We ran r2SCAN on triclinic Ba5Zr2N6 (space group P-1, triclinic) and found that its incompressibility is 60 GPa.

We ran r2SCAN on hexagonal La2Mg3Zn3Ge3 (space group P-62m, hexagonal) and found that its volume-normalised absorption cross-section of a small spherical particle in water over 400–700 nm is 9.7 μm²/μm³ and its volume-normalised absorption cross-section of a small spherical particle in water over 700–1350 nm is 2.3 μm²/μm³.

When Pd9Si2Sb (space group P4/mmm) is calculated with r2SCAN, the volume per atom is 15 Å3/atom.

When NaAu3HfTe4 (space group P-43m) is calculated with r2SCAN+rVV10, the DOS effective mass md* of the conduction band is 0.15 m_e, the 300 K effective density of conduction-band states NC is 1.5e+18 cm⁻³, the E_CB2 − E_CB1 is 1.01 eV, the effective mass of holes is 0.49 m_e, the m*_DOS,h is 1.0 m_e and the NV (300 K) is 2.6e+19 cm⁻³.

We ran r2SCAN+U on monoclinic CaYV2O6 (space group Pc, monoclinic) and found that its first-order pressure coefficient of the electronic gap is -11.1 meV/GPa, its calculated volume deformation potential of the band gap aV is 2.11 eV, its calculated derivative of the smallest direct gap with respect to ln V is 2.24 eV, its volume dependence of the magnetic moment, ∂ln m/∂ln V is 0.33 and its bulk modulus of elasticity is 190 GPa.

When monoclinic BaBiAlS4 (space group P21/m, monoclinic) is calculated with HSE06, the calculated energy gap is 2.8 eV.

We ran r2SCAN+rVV10 on orthorhombic Ga2Te2Se (space group Imm2, orthorhombic) and found that its volume per atom is 29 Å3/atom.

We ran r2SCAN on V5Re4 (space group I4/mmm) and found that its wavelength at the reflectance minimum is 570 nm and its reflectivity at the dip is 53 %.